{"compound": "a-InGaO (In:Ga = 2:1)", "system": "O atom (bonded to 2 In and 2 Ga; 3.22 Å from the defect) at an O vacancy holding one H (charge +1; as H on metal; the missing O was bonded to 2 In and 1 Ga; nearest metals Ga at 1.9 Å, In at 2.3 Å, In at 2.6 Å, In at 3.2 Å and In at 3.4 Å)", "method": "LAK on r²SCAN geometries", "remark": "such values missed their lab check; a learned potential made the glass", "C_Q(¹⁷O) [MHz]": -2.18}
{"compound": "α-Al2O3", "space_group": "R-3c", "system": "osmium dopant on an aluminum site, charge 0, spin 1/2, about C3 symmetry, nucleus: O with 4 Al at 1.84 to 1.99 Å, 4.39 Å from the atom with the most spin, mean of 3 alike", "method": "DD-PBE0 on HSE06 geometries", "isotropic ¹⁷O HFCC [MHz]": -1.37, "A_dip(¹⁷O) (A∥ = A_iso + 2A_dip) [MHz]": -0.33, "¹⁷O quadrupolar coupling constant CQ [MHz]": 2.22, "net spin within the atom's Voronoi cell [electrons]": 0.001}
{"compound": "Aurivillius-phase SrBi2Ta2O9", "space_group": "Cmc21", "system": "As on O's site, on the 8b site with 1 Ta neighbours at a mean 1.89 Å", "method": "HSE06", "remark": "an unsure finite-size correction; the host's gap is unsure; not checked against measurements", "(7+/3+) CTL above the VBM [eV]": 2.69, "(7+/3+) CTL below the CBM [eV]": 1.06}
{"compound": "hydroxylated (101) face of α-cristobalite SiO2 with 4.9 OH nm⁻² present as single silanols", "system": "band of the O-H stretch of OH bonded to Hf (the lower in wavenumber of 2 such; one mode per cell) at the reacting site before the step O-HfCl(OH)2* + H2O → O-Hf(OH)3* + HCl (earlier: HfCl4 binds at O-H and loses Cl as HCl, then H2O replaces the grafted group's Cl with OH, releasing HCl (twice)), cell area 1.6 nm²", "method": "r²SCAN+rVV10", "mean bond length ⟨r⟩ of the stretching bonds [Å]": 0.962, "Cartesian harmonic force constant k coupling the two atoms along their bond [eV/Å²]": 49.6}
{"compound": "N on Ge's site with added H near the interface of pseudomorphic Si0.5Ge0.5 on Si(001)", "system": "z = 3.1 Å into Si0.5Ge0.5, with z = 0 at interface 1", "method": "HISS", "remark": "one site in one model; not checked against measurements", "detachment energy of hydrogen as a free atom, with the charge state staying at -1 [eV]": 2.56, "Eb vs. free H atom (EF = Ec of Si0.5Ge0.5, > 0 if bound) [eV]": 2.56}
{"compound": "4H-SiC", "space_group": "P63mc", "system": "Ga on Si's site next to O on C's site, 4H polytype, charge 0, spin 1/2, on the hexagonal site of Si and the quasi-cubic site of C, about C1 symmetry, nucleus: O with 2 Si at 1.76 Å and 1 Ga at 2.15 Å, part of the defect, 2.45 Å from the atom with the most spin", "method": "r²SCAN on HSE06 geometries", "remark": "in a test radical the isotropic part was over 25% off the all-electron value", "isotropic ¹⁷O HFCC [MHz]": -241, "A_dip(¹⁷O) (A∥ = A_iso + 2A_dip) [MHz]": -7.53}
{"compound": "an O vacancy near the interface of monoclinic ZrO2(001) on amorphous SiO2", "system": "1.8 Å into the monoclinic ZrO2 from interface 2, at a site bonded to 3 Zr", "method": "HSE06", "remark": "one site in one model; one charge is only metastable; this method missed its lab check; includes rebonding", "optical charge-transition level (-2 → -1) above EV of m-ZrO2 [eV]": 4.49, "E(q = -1, geometry of q = -2) − E(q = -1, relaxed geometry) [eV]": 0.83, "offset ΔQ of the potential energy minima in the configuration coordinate diagram, -1/-2 [amu^½ Å]": 6.0}
{"compound": "amorphous mixed oxide of indium, gallium and zinc in the atomic proportions 1:4:1", "system": "H atom (of a hydroxyl; nearest O at 0.983 and 1.86 Å; its O has Ga at 1.97 Å (which has 4 O), Ga at 1.97 Å (5 O)) at interstitial H (charge +1; as a hydroxyl; nearest metals Ga at 2.4 Å, Ga at 2.4 Å, Ga at 2.7 Å, In at 3.1 Å and Ga at 3.1 Å)", "method": "r2SCAN", "remark": "such values missed their lab check, which had only other elements; a learned potential made the glass", "²H quadrupolar coupling constant (C_Q) [MHz]": 0.238, "asymmetry parameter of the nuclear quadrupole interaction": 0.14}
{"compound": "amorphous In-Zn oxide (In:Zn = 1:2)", "system": "In atom (bonded to 5 O; 3.42 Å from the defect) at an O vacancy holding one H (charge +1; as H on metal; the missing O was bonded to 1 In and 3 Zn; nearest metals Zn at 1.9 Å, Zn at 1.9 Å, In at 2.4 Å, Zn at 2.8 Å and In at 3.0 Å)", "method": "r2SCAN", "remark": "not checked against measurements; a learned potential made the glass; includes a lasting rearrangement of the glass; without the cell's charged background, about 0.2 eV higher per unit of positive charge; with the core hole its sign may differ", "ΔEB(In 1s, initial state) with respect to the pristine-film In average [eV]": -0.06, "ΔEB(In 1s, initial state) with respect to the same site in the defect-free cell [eV]": 0.01}
{"compound": "reaction Ir(MeCp)(chd)* + O* → Ir(chd)* + cyclo[C(CH3)(O)CHCHCHCH]* on Ir(111) precovered with 5.0 O per nm²", "system": "1.61 nm² cell, chd: 1,3-cyclohexadiene", "method": "harmonic transition-state theory on RPBE//rev-vdW-DF2", "remark": "the path may rise further; only an estimate, as no saddle converged; may be too fast, as any rise to the separated fragments isn't counted", "base-10 logarithm of the per-site forward rate constant in s⁻¹ at 200 °C and unit coverages": -8.3, "base-10 logarithm of the per-site forward rate constant in s⁻¹ at 300 °C and unit coverages": -4.4, "base-10 logarithm of the per-site forward rate constant in s⁻¹ at 400 °C and unit coverages": -1.6}
{"compound": "reaction Cu(hfac)(cod)* → Cu(CF3C(O)CC(CF3)O)(cod)* + H* on Al/Cu-terminated θ-CuAl2(101)", "system": "cod: 1,5-cyclooctadiene, hfac: hexafluoroacetylacetonate", "method": "RPBE//rev-vdW-DF2", "remark": "this method puts whole depositions too far uphill", "ΔE_rxn (species adsorbed separately) [eV]": 0.76}
{"compound": "tungstenite (WS2)", "space_group": "P63/mmc", "system": "molybdenum dopant on a tungsten site complexed with a hydrogen interstitial defect, 2H polytype, at the measured lattice, charge +1, Cs symmetry, local vibrational mode: the 3rd highest of 5", "method": "r2SCAN", "deuterium isotopic shift Δν in the harmonic approximation (D substituted for the defect H) [1/cm]": -202.6, "harmonic frequency ratio r = ω(H)/ω(D) for deuterium substitution of the defect's hydrogen": 1.373}